DFT results

| formula | space group | case | method | remark | highest phonon wavenumber at q = 0 (without LO–TO splitting) [1/cm] |
|---|---|---|---|---|---|
| LaLuCo2Si2 | Imma | -2.4% uniaxial strain along [100] | PET-OMat-S (machine-learned potential) | without LO-TO splitting | 410 |
| orthorhombic GeHf3C3Sn | Pmm2 | - | r2SCAN+rVV10 | without LO-TO splitting | 684 |
| monoclinic CdCa2IBr5 | Cm | uniaxial ε_[010] = +2.4%, ε⊥ = 0 | HSE06+D3(BJ) | without LO-TO splitting | 236 |
| cubic CuAuSb | F-43m | - | PET-OMat-S (machine-learned potential) | without LO-TO splitting | 138 |
| hexagonal Sc2TeSeH2 | P-6m2 | - | PET-OMat-S (machine-learned potential) | without LO-TO splitting | 921 |
| VPd3 | Pm-3m | +2.4% biaxial strain in the (111) plane | HSE06 | not the ground state; without LO-TO splitting | 196 |
| SrCuSeF | P4/nmm | +2% uniaxial strain along [110] | HSE06 | without LO-TO splitting | 300 |
| monoclinic AgSeO3 | P21/m | - | r2SCAN | without LO-TO splitting | 815 |
| L10 FeNi | P4/mmm | [001], [100] shear strain component = +2.4% | HISS | doubtful: it relaxed to a cell whose proportions differ from the given one's by over 8%; without LO-TO splitting | 284 |
| tetragonal Mn2LuSi2 | I4/mmm | - | r2SCAN | doubtful; without LO-TO splitting | 396 |
| hexagonal AuSrAs | P-6m2 | lattice parameters set to SrAuP values | PBEsol | without LO-TO splitting | 223 |
| ZnIn2Se4 | P-42m | -2% biaxial strain in the (001) plane | HSE06 | without LO-TO splitting | 223 |
| CsF2 | I4/mmm | - | HSE06 | doubtful: the differences between the cells may be largely numerical noise or rounding; without LO-TO splitting | 306 |
| tetragonal AuPdTi | I4mm | -1.5% equibiaxial strain in (110), other strain components zero | PBEsol | without LO-TO splitting | 235 |
| rhombohedral In5N3Sb2 | R-3m | lattice parameters set to In5N3As2 values | r2SCAN | without LO-TO splitting | 454 |
| orthorhombic MoSnTe4 | Pmmn | - | r2SCAN+rVV10 | without LO-TO splitting | 221 |
| tetragonal Pd3Au4 | I4/mmm | lattice parameters set to Au4Cu3 values | EAM (force field) | doubtful: it relaxed to a cell whose proportions differ from the given one's by over 8%; without LO-TO splitting | 208 |
| tetragonal SnCdZnMgSe4 | I-4 | - | r2SCAN | without LO-TO splitting | 258 |
| rhombohedral Al2PAs | R-3m | +2.4% equibiaxial strain in (0001) | PBEsol | without LO-TO splitting | 338 |
| tetragonal Nb2S | P4/nmm | uniaxial strain ∥ [110]: +1% | r2SCAN+D3(BJ) | without LO-TO splitting | 322 |
| rhombohedral Sn2AsS | R-3m | uniaxial strain ∥ [11-20]: -3.6% | LDA | without LO-TO splitting | 167 |
| WPt2Cu | P4/mmm | +0.75% biaxial strain in the (100) plane | r2SCAN | without LO-TO splitting | 208 |
| monoclinic GaIn3As3Sb | Pm | lattice parameters set to In3GaP3Sb values | PET-MAD-S 1.6 (machine-learned potential) | without LO-TO splitting | 250 |
| InAl3As2Sb2 | R3m | +3% biaxial strain in the (0001) plane | PBEsol | without LO-TO splitting | 350 |